Computed values

When CsAgTe in P63/mmc is calculated with r2SCAN, the electron effective mass is 0.11 mₑ.

We ran LDA on MgSbS2Br in C2/m and found that its electron effective mass is 0.38 mₑ.